{"formula": "Rb2TiI4F2", "sg": "C2/m", "xc": "r2SCAN+rVV10 shifted to the HSE06 gap", "refractive index at 589 nm in a direction 30° from the a axis": 1.83, "refractive index at 43° from [001] at a wavelength of 589 nm": 2.72, "RI at 589 nm (along b)": 3.42}
{"formula": "C6H8Li2O10S2", "sg": "P-1", "xc": "r2SCAN+rVV10 shifted to the HSE06 gap", "refractive index at 589 nm in a direction 21° from the a axis": 1.55, "refractive index at 589 nm in a direction 19° from the b axis": 1.76, "refractive index at 30° from [001] at a wavelength of 589 nm": 1.84}
{"formula": "K3UO2F5", "sg": "I41/a", "xc": "r2SCAN shifted to the HSE06 gap", "real part of the refractive index at 589 nm with the electric field perpendicular to c": 1.57, "real part of the refractive index for E ∥ c at 589 nm": 1.51}
{"formula": "C3H6N8Na2O4", "sg": "P-1", "xc": "r2SCAN+rVV10 shifted to the HSE06 gap", "refractive index at 589 nm in a direction 21° from the a axis": 1.45, "refractive index at 24° from [001] at a wavelength of 589 nm": 1.78, "refractive index at 589 nm in a direction 29° from the b axis": 1.84}
{"formula": "C3H3F3NNaO3S", "sg": "Pnma", "xc": "r2SCAN+rVV10 shifted to the HSE06 gap", "refractive index at 589 nm for light polarized along a": 1.51, "RI at 589 nm (along b)": 1.48, "real part of the refractive index for E ∥ c at 589 nm": 1.52}
{"formula": "BaGa2O4", "sg": "P63", "xc": "r2SCAN shifted to the HSE06 gap", "real part of the refractive index at 589 nm with the electric field perpendicular to c": 1.79, "real part of the refractive index for E ∥ c at 589 nm": 1.76}
{"formula": "C14H26AuF6N10Ni2O4P", "sg": "P-1", "xc": "r2SCAN+rVV10 shifted to the HSE06 gap", "refractive index at 589 nm in a direction 50° from the b axis": 1.54, "refractive index at 589 nm in a direction 40° from the a axis": 1.64, "refractive index at 36° from [001] at a wavelength of 589 nm": 1.65}
{"formula": "CuPdGaO4", "sg": "Imma", "xc": "r2SCAN shifted to the HSE06 gap", "refractive index at 589 nm for light polarized along a": 4.59, "RI at 589 nm (along b)": 3.26, "real part of the refractive index for E ∥ c at 589 nm": 3.86}
{"formula": "Tl2Pd3(P2O7)2", "sg": "Imma", "xc": "r2SCAN shifted to the HSE06 gap", "refractive index at 589 nm for light polarized along a": 1.91, "RI at 589 nm (along b)": 1.89, "real part of the refractive index for E ∥ c at 589 nm": 1.86}
{"formula": "Mg5I2O12", "sg": "P1", "xc": "r2SCAN shifted to the HSE06 gap", "refractive index at 589 nm in a direction 25° from the b axis": 1.81, "refractive index at 589 nm in a direction 25° from the a axis": 1.83, "refractive index at 34° from [001] at a wavelength of 589 nm": 1.85}
{"formula": "Al2BiP", "sg": "I-42d", "xc": "r2SCAN+rVV10 shifted to the HSE06 gap", "real part of the refractive index at 589 nm with the electric field perpendicular to c": 3.79, "real part of the refractive index for E ∥ c at 589 nm": 3.81}
{"formula": "RaCrF4", "sg": "I4/mcm", "xc": "r2SCAN+U shifted to the HSE06 gap", "real part of the refractive index at 589 nm with the electric field perpendicular to c": 1.55, "real part of the refractive index for E ∥ c at 589 nm": 1.54}
{"formula": "CrThS3", "sg": "Pnma", "xc": "r2SCAN shifted to the HSE06 gap", "refractive index at 589 nm for light polarized along a": 3.45, "RI at 589 nm (along b)": 2.97, "real part of the refractive index for E ∥ c at 589 nm": 3.09}
{"formula": "La2MgZnS5", "sg": "Cmc21", "xc": "r2SCAN shifted to the HSE06 gap", "refractive index at 589 nm for light polarized along a": 2.71, "RI at 589 nm (along b)": 2.69, "real part of the refractive index for E ∥ c at 589 nm": 2.70}
{"formula": "La2AgInSe5", "sg": "Cmc21", "xc": "r2SCAN+rVV10 shifted to the HSE06 gap", "refractive index at 589 nm for light polarized along a": 3.44, "RI at 589 nm (along b)": 3.44, "real part of the refractive index for E ∥ c at 589 nm": 3.58}
{"formula": "Cs7Fe2O8", "sg": "P21/c", "xc": "r2SCAN+U shifted to the HSE06 gap", "refractive index at 589 nm in a direction 39° from the a axis": 1.90, "RI at 589 nm (along b)": 2.04, "refractive index at 42° from [001] at a wavelength of 589 nm": 2.10}